DFT results

Formula, Symmetry, Case, Theory, Remark, Result, experiment
distrontium iridium tetroxide, #139, -, PBEsol, -, net magnetic moment 0.0 μB/atom, "Sr2IrO4 (I41/acd): saturation moment per atom = 0.02 μB (weak ferromagnetic moment from spin canting, approximate)"
BaPt2Sb2, #12, "(110)-oriented surface, 9.5 Å thick film", LDA, doubtful: it includes the strain energy of another functional's geometry, surface energy 0.9 J/m2, -
orthorhombic indium monosulfide, -, "Ir atom occupying an In lattice site (IrIn), 1 in every 16 substituted", PET-OMat-S (machine-learned potential), doubtful: it relaxed to a cell whose proportions differ from the given one's by over 8%, substitution energy 1.5 eV, -
Co3PtNi2, -, "(100) thin film, about 11 Å thick, orientation given in the ordered crystal's axes, with iron in place of the outermost nickel", PBEsol, -, work function 4.4 eV, -